Computed values

| Crystal | Symmetry | System | Functional | Result |
|---|---|---|---|---|
| AlSb (aluminum antimonide) | F-43m, #216 | tensile loading in the [111] direction, uniaxial stress state | DFT-r2SCAN | smallest Christoffel matrix eigenvalue ρv² over all directions at 15% tensile strain 14.8 GPa |
| RuSi (ruthenium silicide) | Pm-3m, #221 | uniaxial tension along [100] superimposed on a constant hydrostatic pressure of 8 GPa, other stress components relaxed, stress and strain relative to the hydrostatic state | DFT-r2SCAN | smallest Christoffel matrix eigenvalue ρv² over all directions at 7.5% tensile strain 56.0 GPa; smallest Christoffel matrix eigenvalue ρv² over all directions at 8.8% tensile strain 48.0 GPa |